Formula	Symmetry	Functional	Result
C10H20Br2GeS4	P2/c	r2SCAN+rVV10	mean Bader charge (Ge) 0.94 e; mean Bader charge (C) -0.07 e; mean Bader charge (H) 0.05 e; mean Bader charge (S) -0.03 e; mean Bader charge (Br) -0.57 e
Ba2Pt3SbO12	R-3m	r2SCAN meta-GGA	electrons per atom (filled shells, Ba 5p) 6.0; band centre from the Fermi level (filled shells, Ba 5p) -11.93 eV; electrons per atom (filled shells, Pt 5d) 7.3; band centre from the Fermi level (filled shells, Pt 5d) -4.40 eV; electrons per atom (filled shells, Sb 5s) 0.7; band centre from the Fermi level (filled shells, Sb 5s) -8.39 eV
La2RuZn6	C2/m	r2SCAN meta-GGA	states at the Fermi level per eV per atom of its element (La 5d) 0.71; states at the Fermi level per eV per atom of its element (La 4f) 0.077; states at the Fermi level per eV per atom of its element (Ru 4d) 0.57; states at the Fermi level per eV per atom of its element (Zn 3d) 0.009
ordered Ba0.375Sr0.125Ca0.5	I4/mmm	r2SCAN meta-GGA	plasma frequency 2.07 eV; rms Fermi velocity 2.49 ×10⁵ m/s; resistivity times mean free path 31.5 ×10⁻¹⁶ Ω m²; lowest plasma frequency 1.75 eV; highest plasma frequency 2.21 eV; resistivity times mean free path along best axis 27.7 ×10⁻¹⁶ Ω m²
AgVP2O7	P2_1/c	HSE06 hybrid DFT	calculated band gap 3.22 eV
V3CrFe2	P4/mmm	r2SCAN meta-GGA	unscreened plasma energy of free electrons 4.55 eV; least unscreened plasma energy over polarisations 4.43 eV; lowest plasmon 16.05 eV; sunlight absorbed by an opaque piece 43 %; daylight through a 10 nm film 18 %; width of hyperbolic range 0.00 eV
Ba3Bi2S7	C2/m	r2SCAN+rVV10	bulk modulus 36 GPa
RbTbCdBr6	P-31c	r2SCAN+rVV10	electron effective mass 0.93 electron masses